First-principles data

Crystal	Space group	Method	Result
monoclinic SrZnB2O5	C2	DFT (r2SCAN)	elastic constant C46 6.4 GPa
K3La(AsO4)2	P21	DFT (r2SCAN)	elastic constant C44 23.8 GPa; elastic constant C55 23.2 GPa; elastic constant C66 18.0 GPa; elastic constant C15 4.8 GPa; elastic constant C25 2.0 GPa; elastic constant C35 1.9 GPa